Compound	Space group	Functional	Modulus of rigidity (G) [GPa]	Tensile modulus [GPa]
monoclinic SrV2O6 (strontium vanadium oxide)	#15	r2SCAN meta-GGA	11	29